{"formula": "Mo12PtGe3", "sg": "Pmmm", "case": "neutral Mo vacancy (site 3 of 5), 32-atom cell", "xc": "optB88-vdW", "density of states within about 0.4 eV of the Fermi energy [states/eV per atom]": 0.689}
{"formula": "Pd2Au3Sn2", "sg": "No. 12", "case": "(110) surface plane, 9.8 Å film", "xc": "WC", "remark": "doubtful: it includes the strain energy of another functional's geometry", "specific surface energy [J m-2]": 0.9}